First-principles data

transition-state theory on rev-vdW-DF2//r²SCAN+rVV10 run on W(110) (clean surface), reaction [C6H5O]* + Hf(NMe2)4 → NMe2* + [C6H5O]Hf(NMe2)3* (Hf(NMe2)4 = tetrakis(dimethylamido)hafnium) at a full inhibitor layer of phenol (bound by phenol → C6H5O* + ½ H2; 2.7 per nm²), 1.48 nm² cell, gas at 10 Pa (remark: not checked against measurements; an unconfirmed saddle; with estimated vibrations) finished: log10 of the rate constant from the adsorbed state in s⁻¹ at 250 °C = -3.9
transition-state theory on rev-vdW-DF2//r²SCAN+rVV10 run on amorphous HfO2 with 6.7 OH per nm², reaction Hf(NO3)4 → Hf(NO3)3* + NO3* at a full inhibitor layer of acetic acid (bound by AcOH + OH* → C2H3O2* + H2O; 6.7 per nm²), less one molecule per cell,, 1.19 nm² cell, gas at 10 Pa (remark: not checked against measurements; an unconfirmed saddle; one patch of a glass that a learned potential made; with estimated vibrations) finished: log10 of the rate constant from the adsorbed state in s⁻¹ at 250 °C = -6.7
transition-state theory on rev-vdW-DF2//r²SCAN+rVV10 run on a-SiO2 with an OH site density of 4.1 sites/nm², reaction O-[C3H9Si]* + Si(OH)(OtBu)3 → O-Si(OtBu)3* + [C3H9Si]OH (Si(OH)(OtBu)3 = tris(tert-butoxy)(hydroxy)silane) at a full inhibitor layer of (dimethylamino)trimethylsilane (bound by SiMe3(NMe2) + H* → SiC3H9* + C2H7N; 2.8 per nm²), less one molecule per cell,, 1.45 nm² cell, gas at 10 Pa (remark: not checked against measurements; a higher saddle may lie on the way; one patch of a glass that a learned potential made; the slab has a lower form; with estimated vibrations) finished: log10 of the rate constant from the adsorbed state in s⁻¹ at 250 °C = -20.9
transition-state theory on optB88-vdW//r²SCAN+rVV10 run on clean TiN(100), reaction RuCpEt(CO)2 → Ru(C5H5)(CO)2* + Et* (RuCpEt(CO)2 = dicarbonyl(cyclopentadienyl)(ethyl)ruthenium) at a full inhibitor layer of aniline (bound by aniline → C6H6N* + ½ H2; 4.5 per nm²), 1.78 nm² cell, gas at 10 Pa (remark: not checked against measurements; from a constrained structure, not a true saddle; the inhibitors move aside, over an unknown barrier; with estimated vibrations) finished: log10 of the rate constant from the adsorbed state in s⁻¹ at 250 °C = -28.5
transition-state theory on optB88-vdW//r²SCAN+rVV10 run on Cu(111) (clean surface), reaction SiMe2Cl2 → SiMe2Cl* + Cl* (SiMe2Cl2 = dichlorodimethylsilane), 0.88 nm² cell, gas at 10 Pa (remark: r2SCAN+rVV10 missed its lab check on sticking probabilities) finished: log10 of the rate constant from the adsorbed state in s⁻¹ at 250 °C = 3.1
transition-state theory on optB88-vdW//r²SCAN+rVV10 run on Ru(0001), with a quarter layer of O in hcp hollows (2×2), reaction HfCp(NMe2)3 → Hf(C5H5)(NMe2)2* + NMe2* (HfCp(NMe2)3 = (cyclopentadienyl)tris(dimethylamido)hafnium), 1.01 nm² cell, gas at 10 Pa (remark: r2SCAN+rVV10 missed its lab check on sticking probabilities; crowded by its periodic images; the adsorbed molecule has a nearly broken bond) finished: log10 of the rate constant from the adsorbed state in s⁻¹ at 250 °C = 9.0
transition-state theory on optB88-vdW//r²SCAN+rVV10 run on OH-covered wurtzite CoO(0001) (5.7 bridging OH/nm²) as a model for the native oxide on Co, reaction O-H* + Ru(tmm)(CO)3 → O-Ru(CO)3(tmm·H)* (Ru(tmm)(CO)3 = tricarbonyl(trimethylenemethane)ruthenium) at a full inhibitor layer of aniline (bound by aniline + OH* → C6H6N* + H2O; 3.6 per nm²), less one molecule per cell,, 1.40 nm² cell, gas at 10 Pa (remark: not checked against measurements; a higher saddle may lie on the way; an unconfirmed saddle; this method nearly closes the oxide's gap; with estimated vibrations) finished: log10 of the rate constant from the adsorbed state in s⁻¹ at 250 °C = 4.8
transition-state theory on rev-vdW-DF2//r²SCAN+rVV10 run on amorphous MoO3 with 4.1 OH per nm² (a model of molybdenum's native oxide), carrying the product of Ru(chd)(CO)3 → Ru(chd)(CO)2* + CO, reaction Ru(chd)(CO)2* + H2 → RuH(CO)2(chd·H)*, 1.46 nm² cell, gas at 10 Pa (remark: not checked against measurements; its electronic state is in doubt; one patch of a glass that a learned potential made; the precursor's own reaction is doubtful; with estimated vibrations) finished: log10 of the rate constant from the adsorbed state in s⁻¹ at 250 °C = 5.4
transition-state theory on HSE06-D3(BJ)//r²SCAN+rVV10 run on β-Si3N4(0001) with 6.0 OH and 6.0 NH per nm², carrying the product of O-H* + Ru(cymene)(chd) → O-Ru(cymene)(chd·H)*, reaction Ru(cymene)(chd·H)* + H2 → RuH(cymene)(chd·H)* + H* (with that H on an atom that held the fragment), 1.50 nm² cell, gas at 10 Pa (remark: not checked against measurements; a lower path may exist; the slab has a lower form; with estimated vibrations) finished: log10 of the rate constant from the adsorbed state in s⁻¹ at 250 °C = 2.1
transition-state theory on rev-vdW-DF2//r²SCAN+rVV10 run on a-Al2O3 with an OH site density of 7.2 sites/nm², reaction GaCl3 → GaCl2* + Cl* at a full inhibitor layer of aniline (bound by aniline + OH* → C6H6N* + H2O; 4.5 per nm²), less one molecule per cell,, 1.11 nm² cell, gas at 10 Pa (remark: not checked against measurements; from a constrained structure, not a true saddle; one patch of a glass that a learned potential made; the slab has a lower form; the top may be a constrained point on the way into the layer; with estimated vibrations) finished: log10 of the rate constant from the adsorbed state in s⁻¹ at 250 °C = 10.6